Computed values

1. VNbN2 (Pmm2, No. 25): PET-MAD-S 1.6 (machine-learned potential) volume per atom 9.8 Å³ per atom
2. Ga4SnSb2Se (I-42m): HSE06 computed direct gap E_g,dir 0.558 eV, hole effective mass (harmonic mean over directions) 0.088 m_e
3. AgHSe (Aem2, No. 39), +3% (100) biaxial strain: optB88-vdW volume per atom 21.3 Å³ per atom
4. Ba2LaBiO6 (C2/m, No. 12), under uniaxial strain of -4.5% in the [010] direction: HSE12 computed energy band gap 4.21 eV; vs experiment: unstrained Ba2LaBiO6 (monoclinic double perovskite, C2/m): optical gap = 1.77 eV (powder, diffuse reflectance)
5. LaPdGaAl2 (Imm2, No. 44): PBEsol volume per atom 19.8 Å³ per atom
6. Zn2GeSiN4 (I-4, No. 82), -1% (001) biaxial strain: HSE06 computed direct gap E_g,dir 4.117 eV
7. Mg2Sc2S2Se3 (P-3m1, No. 164), using the Mg2Ga2S2Se3 cell parameters: HSE06+D3 average nearest-neighbour interatomic distance 2.461 Å, ⟨d_NN⟩ (Sc site, 4-fold coordination) 2.483 Å
8. Li2MgZnBi2 (P-4m2, No. 115): PBEsol volume per atom 24.3 Å³ per atom
9. MgZn3SSe3 (Pmm2, No. 25): PET-OMAD-S (machine-learned potential) ΔH_f -0.83 eV atom⁻¹
10. Hf3NbRh2 (P4/mmm, No. 123): PBEsol ρλ perpendicular to the c-axis 8.835 10⁻¹⁶ Ω m², ρ × λ parallel to the c axis 30.27 10⁻¹⁶ Ω m², Poisson's ratio (Voigt–Reuss–Hill average) 0.374
11. NaS (P-1, No. 2): HSE06+BSE binding energy of the first direct exciton 1.363 eV, lowest optically allowed excitonic transition energy 1.510 eV
12. Na2ZnSnCl6 (R3, No. 146): HSE06 (remark: without LO-TO splitting) highest Γ-point phonon frequency 267 cm⁻¹
13. CaTlSbBr2Cl4 (C2): MACE-MPA-0 (machine-learned potential) volume per atom 36.6 Å³ per atom
14. CaHfN2 (P4/nmm, No. 129): HSE06 bulk modulus 128 GPa
15. Ga2PbBr6 (R3, No. 146), -3% (0001) biaxial strain: r2SCAN+D3(BJ) E_strain 5.540 meV atom⁻¹, mean biaxial stress (tension positive) -0.978 GPa
16. CdSe (P3_221, No. 154): HSE06+D3 (remark: doubtful) computed energy band gap 0.89 eV; vs experiment: CdSe (phase not stated): band gap = 1.8 eV (300 K, direct; wurtzite or zinc blende not distinguished)
17. Ag2Al2S3Se (C2, No. 5): PBEsol ε_s 8.7
18. Sn2GeSeS2 (Cm, No. 8): PBEsol ΔH_f -0.39 eV atom⁻¹
19. Nb2MoO8 (P1, No. 1): r2SCAN computed direct gap E_g,dir 2.826 eV
20. Ba2TaSnO6 (P4/mmm), +1.5% uniaxial strain along [110], other dimensions held: HSE06 DOS near E_F (about ±0.2 eV) 0.076 states/eV per atom, E_strain 2.682 meV atom⁻¹, σ_uniaxial (tensile > 0) 3.890 GPa
21. Na2PdS2 (Cmc21): r2SCAN ΔH_f -1.01 eV atom⁻¹
22. BaSrCu3O5 (Amm2, No. 38), -2% (001) biaxial strain: HSE06 volume per atom 14.7 Å³ per atom
23. Pb3Zn3Te4Se2 (P1, No. 1): rVV10 bulk modulus 24 GPa
24. CaZn2Al2Se6 (P1, No. 1): DD-r2SCANH computed direct gap E_g,dir 3.508 eV